LuScAl2O6 in P21/m by r2SCAN for the defects, against the other code's G0W0 band edges → p-type doping limit above the G0W0 VBM 1.44 eV, n-type dopability limit EC − EF (EC from one-shot GW) 1.89 eV
GaHoO3 in P6_3cm by r2SCAN for the defects, against the other code's G0W0 band edges → p-type doping limit above the G0W0 VBM 2.16 eV, n-type dopability limit EC − EF (EC from one-shot GW) -0.14 eV
Al3Au2AgO6 in C2/m by r2SCAN for the defects, against the other code's G0W0 band edges → p-type doping limit above the G0W0 VBM -2.00 eV, n-type dopability limit EC − EF (EC from one-shot GW) 1.03 eV
As2O5 in C2/c by r2SCAN for the defects, against the other code's G0W0 band edges → p-type doping limit above the G0W0 VBM 2.14 eV, n-type dopability limit EC − EF (EC from one-shot GW) -0.52 eV
Zn2MgO3 in Cmc2_1 by r2SCAN for the defects, against the other code's G0W0 band edges → p-type doping limit above the G0W0 VBM 0.74 eV, n-type dopability limit EC − EF (EC from one-shot GW) -1.22 eV
Bi2BaO6 in P-31m by r2SCAN for the defects, against the other code's G0W0 band edges → p-type doping limit above the G0W0 VBM 1.54 eV, n-type dopability limit EC − EF (EC from one-shot GW) -1.14 eV
Mg4ZnO5 in C2/m by r2SCAN for the defects, against the other code's G0W0 band edges → p-type doping limit above the G0W0 VBM 1.21 eV, n-type dopability limit EC − EF (EC from one-shot GW) 1.68 eV
Sn5ZrZnO13 in C2/m by r2SCAN for the defects, against the other code's G0W0 band edges → p-type doping limit above the G0W0 VBM 2.08 eV, n-type dopability limit EC − EF (EC from one-shot GW) -0.98 eV
sodalite-type Al6Ca4O13 by r2SCAN for the defects, against the other code's G0W0 band edges → p-type doping limit above the G0W0 VBM 2.12 eV, n-type dopability limit EC − EF (EC from one-shot GW) -0.66 eV
Ba3SrGa2Sb2O12 in Pn-3m by r2SCAN for the defects, against the other code's G0W0 band edges → p-type doping limit above the G0W0 VBM 2.12 eV
Cd3SiO5 in P4/nmm by r2SCAN for the defects, against the other code's G0W0 band edges → p-type doping limit above the G0W0 VBM 1.46 eV, n-type dopability limit EC − EF (EC from one-shot GW) -1.06 eV
GaO in Pbca by r2SCAN for the defects, against the other code's G0W0 band edges → p-type doping limit above the G0W0 VBM 0.58 eV, n-type dopability limit EC − EF (EC from one-shot GW) -0.55 eV
Nd3La5O12 in P3m1 by r2SCAN for the defects, against the other code's G0W0 band edges → p-type doping limit above the G0W0 VBM 1.49 eV
AgLa15O24 in I4/m by r2SCAN for the defects, against the other code's G0W0 band edges → p-type doping limit above the G0W0 VBM 1.09 eV, n-type dopability limit EC − EF (EC from one-shot GW) 0.53 eV
(CH4)(S8) in P4/n by r2SCAN+rVV10 for the defects, against the other code's G0W0 band edges → p-type doping limit above the G0W0 VBM 0.59 eV
lead-tin yellow type I (SnPb2O4) in P4_2/mbc by r2SCAN for the defects, against the other code's G0W0 band edges → p-type doping limit above the G0W0 VBM 0.73 eV, n-type dopability limit EC − EF (EC from one-shot GW) -0.12 eV
Al14Sr12O33 in P1 by r2SCAN for the defects, against the other code's G0W0 band edges → p-type doping limit above the G0W0 VBM 2.93 eV, n-type dopability limit EC − EF (EC from one-shot GW) -0.60 eV
In4BaO7 in Cmcm by r2SCAN for the defects, against the other code's G0W0 band edges → p-type doping limit above the G0W0 VBM 1.60 eV, n-type dopability limit EC − EF (EC from one-shot GW) -1.30 eV